r²SCAN predicts that brittle cleavage on a (001) plane containing an interstitial carbon layer in tetragonal moly disilicide (MoSi$_{2}$) (No. 139) (C11b structure with 2.44 C atoms per nm² (equivalently 1 per 4 2D primitive cells), neutral cell, separation between planes 1.33 Å apart, both cleavage faces terminated by Si) (remark: not checked against measurements) has a change in the relaxed work of separation per C atom (its segregation energy from the crystal to the new surface, negative if it embrittles) of -3.92 eV, a relative change in the relaxed work of separation (from the pure crystal's) of -31.1 % and a relaxed work of separation (both faces together) of 3.39 J/m².